Sn2Ta2S7Se (P3m1), neutral tantalum on the tin site (site 2 of 2), 48-atom cell, μi = μi(pure element) | r²SCAN+D3(BJ) | formation energy E_f: -1.43 eV
GeSi13 (P1), neutral germanium on the silicon site (site 7 of 7), 42-atom host supercell, Ge-rich regime | LDA (remark: doubtful: it includes the strain energy of another functional's geometry) | formation energy E_f: 0.02 eV
Sn2CdPbSe4 (P-1), neutral lead on the selenium site (next to 2 Cd, 1 Pb and 3 Sn), 32-atom cell, μi = μi(pure element) | PET-MAD-S 1.6 (machine-learned potential) | formation energy E_f: 2.17 eV
La2Cu3ZnAl4 (P-4m2), neutral Al-on-La antisite, 30-atom cell, from the pure elements | PBEsol | formation energy E_f: 3.03 eV
Al3Cu2NiIr2 (Cmm2), neutral copper vacancy, 32-atom cell, μi = μi(pure element) | BLYP (remark: doubtful: it includes the strain energy of another functional's geometry) | formation energy E_f: 0.31 eV
GaIn6Te6Se (Cm), neutral gallium on the tellurium site (site 1 of 6), 42-atom cell, μi = μi(pure element) | HSE06 (remark: doubtful: it includes the strain energy of another functional's geometry) | formation energy E_f: 0.14 eV
Ni4PdLa2Sb3 (P-4m2), neutral antimony vacancy (5-fold site), 30-atom cell, μi = μi(pure element) | r²SCAN | formation energy E_f: 2.97 eV
In7P3AsSb3 (Cm), neutral P-on-In antisite (site 6 of 7), 42-atom cell, from the pure elements | r²SCAN | formation energy E_f: 2.58 eV
Zr (Fm-3m), neutral Zr vacancy, 27-atom cell, from the pure elements | HISS (remark: doubtful: it includes the strain energy of another functional's geometry) | formation energy E_f: 2.25 eV; vs measured: Zr (β (bcc), Im-3m): vacancy formation energy 1.75 eV
Al3PAsSb (C222), neutral antimony vacancy (site 2 of 2), 72-atom cell, μi = μi(pure element) | HSE06 (remark: doubtful: it includes the strain energy of another functional's geometry) | formation energy E_f: 2.70 eV
Ga4In4As3Sb5 (P1), neutral gallium vacancy (site 2 of 4), 32-atom cell, μi = μi(pure element) | r²SCAN+rVV10 (remark: doubtful) | formation energy E_f: 2.51 eV
Cd3BeS2Te2 (R3m), neutral hydrogen interstitial defect, 32-atom cell, μi = μi(pure element) | PET-OMat-S (machine-learned potential) | formation energy E_f: 1.31 eV
InLaSr (P63/mmc), neutral indium on the strontium site, 36-atom cell, μi = μi(pure element) | PBEsol+D3(BJ) (remark: doubtful: it includes the strain energy of another functional's geometry) | formation energy E_f: 0.27 eV
HfTi3C2 (P63/mmc), neutral C interstitial, 48-atom cell, from the pure elements | PBEsol (remark: doubtful: the cells may differ in a second way, such as a distortion that only some of them made, so their differences needn't come from the stated change) | formation energy E_f: -1.96 eV
Ga12FeMn (Amm2), neutral gallium vacancy (next to 1 Fe, 9 Ga and 1 Mn), 28-atom cell, μi = μi(pure element) | r²SCAN+SOC (remark: doubtful: a label or description may not fit the structure that was computed) | formation energy E_f: -0.51 eV
Cu3MnTe4 (P-43m), neutral oxygen interstitial defect, 32-atom cell, μi = μi(pure element) | r²SCAN | formation energy E_f: 0.71 eV
Sc2NS (P63/mmc), neutral nitrogen on the sulfur site, 32-atom cell, μi = μi(pure element) | HSE06 (remark: doubtful: it includes the strain energy of another functional's geometry) | formation energy E_f: 1.76 eV
Ga2Al2NP3 (P1), neutral Ga-on-P antisite (site 3 of 3), 32-atom cell, from the pure elements | HSE06 (remark: doubtful: it includes the strain energy of another functional's geometry) | formation energy E_f: 3.31 eV
Cu2PdSe4 (Imma), neutral palladium vacancy, 28-atom cell, μi = μi(pure element) | MS-B86bl (remark: doubtful: it includes the strain energy of another functional's geometry) | formation energy E_f: 2.14 eV
ScAsTe (P4/nmm), neutral As-on-Sc antisite, 24-atom cell, from the pure elements | r²SCAN+SOC (remark: doubtful: it includes the strain energy of another functional's geometry) | formation energy E_f: 4.69 eV
Ga4BAs5 (R3m), neutral arsenic vacancy (site 3 of 5), 70-atom cell, μi = μi(pure element) | r²SCAN | formation energy E_f: 3.40 eV
Ga4InIrY (P4/mmm), neutral indium on the gallium site, 28-atom cell, μi = μi(pure element) | HSE06 (remark: doubtful: it includes the strain energy of another functional's geometry) | formation energy E_f: 0.47 eV
In2IrO6 (Pnnm), neutral indium vacancy, 36-atom cell, μi = μi(pure element) | r²SCAN | formation energy E_f: 6.51 eV
MgHg2STe2 (Cm), neutral Hg-on-Mg antisite, 36-atom cell, from the pure elements | r²SCAN | formation energy E_f: 1.98 eV
C14 Laves phase Mg2Ba, neutral magnesium vacancy (6-fold site), 36-atom host supercell, Ba-rich regime | SCAN (remark: doubtful: it includes the strain energy of another functional's geometry) | formation energy E_f: 0.90 eV
Al4PtSi (R-3m), neutral aluminum on the silicon site, 24-atom cell, μi = μi(pure element) | PBEsol | formation energy E_f: 0.49 eV
ordered Mg0.125Zn0.875O (Cm), neutral zinc vacancy (site 5 of 7), 32-atom cell, μi = μi(pure element) | PBEsol | formation energy E_f: 5.58 eV
Ni2CoMgC (P4/mmm), neutral cobalt on the nickel site, 30-atom cell, μi = μi(pure element) | MACE-MPA-0 (machine-learned potential) | formation energy E_f: 0.18 eV
CaPb3 (Pm-3m), neutral Ca-on-Pb antisite, 32-atom cell, Ca-rich | LAK | formation energy E_f: -0.86 eV
Bi3AgO4Br2 (Amm2), neutral oxygen vacancy, 30-atom cell, μi = μi(pure element) | HSE06 (remark: doubtful: it includes the strain energy of another functional's geometry) | formation energy E_f: 3.20 eV
ordered InAs0.2Sb0.8 (Cm), neutral indium vacancy (site 2 of 5), 30-atom cell, μi = μi(pure element) | r²SCAN (remark: doubtful) | formation energy E_f: 2.76 eV
MgTlO6I (P312), neutral He interstitial, 27-atom cell, from the pure elements | PBEsol | formation energy E_f: 0.75 eV